Calculated properties

Crystal & System & Method & Remark & ΔE of dissociation at 0 K [eV] \\
\hline
unimolecular decomposition GaH$_2$F⁻ → F⁻ + GaH$_2$ in vacuum & - & ωB97M-V//ωB97X-D3(BJ) & not checked against measurements & 2.77 \\
gas-phase dissociation nacnac⁺ (rearranged) → CH3NC(CH3)CHC(CH3)NCH2⁺ + H & parent molecule: the neutral radical of the N,N'-dimethyl-2,4-pentanediiminato ligand & ωB97M-V//ωB97X-D3(BJ) & not checked against measurements & 5.10 \\
gas-phase dissociation ZrCl4(NMe3)⁺ (in loosely held pieces) → ZrCl4 + NMe3⁺ & - & ωB97M-V//ωB97X-D3(BJ) & not checked against measurements & 0.30 \\
gas-phase dissociation ZrCl2(NEtMe)⁺ (rearranged) → ZrCl(NEtMe)⁺ (rearranged) + Cl & - & ωB97M-V//ωB97X-D3(BJ) & not checked against measurements & 4.66 \\
gas-phase dissociation IrCp(CO)⁻ → Ir(CO)⁻ + Cp & - & ωB97M-V//ωB97X-D3(BJ) & not checked against measurements & 3.81 \\
gas-phase dissociation InH3(OMe2)⁺ (rearranged) → InH2(OMe2)⁺ + H & - & ωB97M-V//ωB97X-D3(BJ) & not checked against measurements; DFT may falsely share the charge between the ion's pieces & 0.13 \\
anion fragmentation (TeCl(NH$_2$)⁻ → TeCl + NH$_2$⁻, gas phase) & - & ωB97M-V//ωB97X-D3(BJ) & not checked against measurements & 3.15 \\
gas-phase dissociation SiMeI2⁻ → SiI2⁻ + CH3 & - & ωB97M-V//ωB97X-D3(BJ) & not checked against measurements & 3.04 \\
dissociation of W(CO)$_2$(NH$_3$)⁺ into W(CO)$_2$ and NH$_3$⁺ in the gas phase & - & ωB97M-V//ωB97X-D3(BJ) & not checked against measurements & 5.38 \\
dissociation of gaseous MnOF$_2$⁺ into MnOF and F⁺ & - & ωB97M-V//ωB97X-D3(BJ) & not checked against measurements; the double hybrid and the other functionals disagree; spin-contaminated & 9.89 \\
gas-phase dissociation MoCp(allyl)(CO)⁻ → MoCp(CO) + allyl⁻ & - & ωB97M-V//ωB97X-D3(BJ) & not checked against measurements; a ground state's spin is unsure & 4.17 \\
anion fragmentation (MgI(OH)⁻ → MgI + OH⁻, gas phase) & - & ωB97M-V//ωB97X-D3(BJ) & not checked against measurements & 3.65 \\
unimolecular decomposition GeF$_2$Cl⁻ → F⁻ + GeFCl in vacuum & - & ωB97M-V//ωB97X-D3(BJ) & not checked against measurements & 3.48 \\
the gas-phase dissociation Sn(O)Me2⁺ → Sn(O)Me⁺ (rearranged) + CH3 & - & ωB97M-V//ωB97X-D3(BJ) & not checked against measurements; the ion is at best metastable & -0.55 \\
gas-phase dissociation InCl(NMe2)2⁺ → In(NMe2)2⁺ + Cl & - & ωB97M-V//ωB97X-D3(BJ) & not checked against measurements; a ground state's spin is unsure & 2.90 \\
gas-phase dissociation InCl3(OMe2)⁺ → InCl3⁺ + Me2O & - & ωB97M-V//ωB97X-D3(BJ) & not checked against measurements & 1.94 \\
the gas-phase dissociation CoF(CO)⁺ → CoF + CO⁺ & - & ωB97M-V//ωB97X-D3(BJ) & not checked against measurements; a ground state's spin is unsure; spin-contaminated & 7.19 \\
gas-phase dissociation MoO2Cl(OtBu)⁺ → MoO2(OtBu) + Cl⁺ & - & ωB97M-V//ωB97X-D3(BJ) & not checked against measurements & 7.18 \\
the gas-phase dissociation AlMe(PH3)⁻ → Al(PH3) + CH3⁻ & - & ωB97M-V//ωB97X-D3(BJ) & not checked against measurements; more diffuse functions might bind the anion more; the ion is at best metastable & 2.82 \\
breakup of the free negative ion NbCl$_4$(NCO)⁻ into NbCl$_3$(NCO)⁻ and Cl fragments & - & ωB97M-V//ωB97X-D3(BJ) & not checked against measurements; far from the other functionals & 3.54 \\
gas-phase dissociation tBuCl⁺ → tBu⁺ + Cl & parent molecule: tert-butyl chloride & ωB97M-V//ωB97X-D3(BJ) & not checked against measurements; the ion is at best metastable & -0.09 \\
HfCl$_3$I⁺ → HfCl$_2$I⁺ + Cl (gas phase) & - & ωB97M-V//ωB97X-D3(BJ) & not checked against measurements & 3.01 \\
gas-phase dissociation tBuCHO⁺ → (CH3)3CCO⁺ + H & parent molecule: 2,2-dimethylpropanal & ωB97M-V//ωB97X-D3(BJ) & not checked against measurements & 0.82 \\
the gas-phase dissociation GeH2I⁺ → GeH2⁺ (as loosely held pieces) + I & - & ωB97M-V//ωB97X-D3(BJ) & not checked against measurements & 2.75 \\